Simulation summary

compound  symmetry  system  method  remark  result
In5P2As3  I-4m2  -  MACE-MPA-0 (machine-learned potential)  -  shear modulus (Hill average) 23.62 GPa; Young's modulus (Hill average) 62.55 GPa; elastic constant C11 97.33 GPa; elastic constant C12 30.84 GPa; elastic constant C13 49.72 GPa; elastic constant C33 77.42 GPa
InCuCaBa  R3m  -  PET-OMat-S (machine-learned potential)  -  formation energy -0.18 eV per atom
AlCuPd2  P4/mmm  -  DFT-PBEsol  -  calculated band gap 0.00 eV
Sr5Se4Te  Immm  uniaxial [001] strain of +2.4%  DFT-r2SCAN  -  volume 32.6 Å³ per atom
Mg2CdS2Se  R3m  under 8 GPa  OFR2  -  volume 21.6 Å³ per atom
AlIn2BSb4  Amm2  -  PET-OMat-S (machine-learned potential)  -  formation energy 0.15 eV per atom
AlB4N5  I-4  ε_biax = +1.5% in the (001) plane  PET-MAD-S 1.6 (machine-learned potential)  -  volume 6.8 Å³ per atom
PtNb7  I4/mmm  -  DFT-r2SCAN  without LO-TO splitting  highest zone-center phonon 240 cm⁻¹